DFT results

amorphous InGaZnO4 of low density (5.24 g/cm³), O atom (of a hydroxyl; neighbours In at 2.18 Å (which has 3 O), In at 2.38 Å (6 O), In at 2.42 Å (5 O); H at 0.969 Å; 0.97 Å from the defect) at interstitial H (charge -1; as a hydroxyl; nearest metals Ga at 2.6 Å, In at 2.7 Å, In at 2.7 Å, In at 2.9 Å and Zn at 3.0 Å) | LAK on r2SCAN geometries (remark: such values missed their lab check; a learned potential made the glass; metals trap two of the electrons, and in HSE06 such forms are almost never as stable as charge +1; includes a lasting rearrangement of the glass) | electric quadrupole coupling constant C_Q of the O-17 nucleus: -6.77 MHz | asymmetry parameter of the nuclear quadrupole interaction: 0.43